Calculated properties

Within HSE03, Ta4Mo [R-3m] is found to have a lowest q = 0 optical phonon frequency ν_opt (minus sign if imaginary) of 123.4 cm⁻¹.

Within PET-MAD-S 1.6 (machine-learned potential), CsScCdF6 [P312, #149] is found to have a lowest q = 0 optical phonon frequency ν_opt (minus sign if imaginary) of 61.03 cm⁻¹.

Cd3Zn2STe4 [Cm, #8] (-2.4% biaxial strain parallel to (010)) was studied in PBEsol, where its lowest q = 0 optical phonon frequency ν_opt (minus sign if imaginary) equals 29.55 cm⁻¹.

Within rVV10, MnSnS4 [P2/m, #10] is found to have a lowest q = 0 optical phonon frequency ν_opt (minus sign if imaginary) of 94.52 cm⁻¹.

Within r2SCAN, indium(II) telluride [Fm-3m, #225] (shear strain of +4.5% between the [001] and [110] directions) is found to have a lowest q = 0 optical phonon frequency ν_opt (minus sign if imaginary) of 78.49 cm⁻¹.

SrGa3Al4 [P4/mmm, #123] was studied in PET-OMat-S (machine-learned potential), where its lowest q = 0 optical phonon frequency ν_opt (minus sign if imaginary) equals 56.63 cm⁻¹.

In2Al2As3Sb [R3m, #160] (+3% [1-100] uniaxial strain, lateral dimensions fixed) was studied in PET-OMat-S (machine-learned potential), where its lowest q = 0 optical phonon frequency ν_opt (minus sign if imaginary) equals 32.27 cm⁻¹.

BaInBi [P3m1, #156] was studied in PBEsol, where its lowest q = 0 optical phonon frequency ν_opt (minus sign if imaginary) equals 79.58 cm⁻¹.